Simulation summary

formula, space group, system, method, remark, surface energy [J/m2]
TaN, P-62m, (11-22) facet, r²SCAN, -, 2.71
HoAgTe2, P-421m, (001) facet, r²SCAN, -, 0.37
Na2SrI4, Cmmm, (110) surface, r2SCAN+rVV10, -, 0.21
Sr8V6O19, Amm2, (001) facet, r²SCAN, -, 0.73
Ag16MgCd7Si8S32, Cm, (100) surface, r²SCAN, -, 0.23
alpha-PbO2-type MgF2, -, (001) facet, r²SCAN, -, 0.90
Sr-åkermanite (Sr2MgSi2O7), P-421m, (201) facet, r²SCAN, -, 1.21
Na2ICl, R-3m, (10-11) facet, r2SCAN+rVV10, -, 0.31
ThTaC2, Pnma, (101) facet, r²SCAN, -, 1.96
ZrNb5C4, C2/m, (11-1) facet, r²SCAN, -, 2.56
La7BiTa8O8N16, Fmm2, (101) facet, r²SCAN, may be polar, 1.53
TiOsSi, Ima2, (121) facet, r²SCAN, -, 2.62
TlLaMo2O8, I-4, (100) facet, r²SCAN, -, 0.55
Al8Ge, I4/mmm, (110) facet, r²SCAN, -, 0.91
RuAl4, P-421c, (001) facet, r²SCAN, -, 1.55
Mg2Pt5Ge, Cmmm, (100) facet, r²SCAN, -, 1.69
Y3Ni2In3, P-62m, "(0001) facet, non-spin-polarized", r²SCAN, -, 1.30
Pb5Bi4, C2/m, (100) surface, r2SCAN+rVV10, -, 0.44
LaInO, P4/nmm, (100) facet, r²SCAN, -, 0.66
Sc4GeS2, R-3m, (01-15) surface, r²SCAN, -, 0.71
W3Re, Fm-3m, (331) facet, r²SCAN, -, 3.60
Pt2Bi3Sb, P21, (100) surface, r2SCAN+rVV10, -, 0.81
Ti12Sn3GeO32, C2, (011) facet, r²SCAN, -, 1.15
Ba3SrNb2O9, P-3m1, (01-12) facet, r²SCAN, -, 0.70